Computed values

* SrMgAsO4F (C2/c, no. 15): r2SCAN ⟨d⟩ from the Sr site to its 7 NNs 2.572 angstrom